DFT results

triclinic Y₃Fe₂Ru₄ in P1̄, #2 by r2SCAN+rVV10 → largest atomic magnetic moment 2.90 μB, saturation magnetisation μ_0M_s 0.44 T, magnitude of the spin polarization at the Fermi level 14 %, magnetic energy difference ΔE = E_other − EFM (lowest-energy other order) 13 meV per magnetic atom
triclinic Zn₁₅CrHf₁₆O₄₈ in P1, #1 by DFT (r2SCAN) (remark: the magnetic order is undecided) → largest atomic magnetic moment 3.01 μB, saturation magnetisation μ_0M_s 0.05 T, magnetic energy difference ΔE = E_other − EFM (lowest-energy other order) 0.0 meV per magnetic atom
hexagonal Ba₃IrN₃ in P6₃/m, #176 by DFT (r2SCAN) → largest atomic magnetic moment 0.18 μB, saturation magnetisation μ_0M_s 0.00 T, magnitude of the spin polarization at the Fermi level 0.00 %, magnetic energy difference ΔE = E_other − EFM (lowest-energy other order) -21 meV per magnetic atom
monoclinic K₂Pt₃O₈ in C2/m, #12 by DFT (r2SCAN) (remark: the magnetic order is undecided) → largest atomic magnetic moment 0.22 μB, saturation magnetisation μ_0M_s 0.00 T, magnitude of the spin polarization at the Fermi level 0.00 %, magnetic energy difference ΔE = E_other − EFM (lowest-energy other order) 0.0 meV per magnetic atom